Q: What does r2SCAN with HSE06 band edges give for As on F's site in CaF2 in Fm-3m (remark: the host's gap may be too narrow)?
A: The (-/2-) double acceptor level above the valence band is 6.93 eV and the (-/2-) double acceptor level below the conduction band is 2.51 eV.

Q: What does dielectric-dependent range-separated hybrid r2SCAN give for Y on Mo's site beside a vacancy of S in free-standing monolayer 2H-MoS2 (remark: such values missed their lab check)?
A: The (-/2-) double acceptor level above the valence band is 2.37 eV, the (-/2-) double acceptor level below the conduction band is 0.38 eV and the CTL (-1/-2) w.r.t. vacuum is -4.29 eV.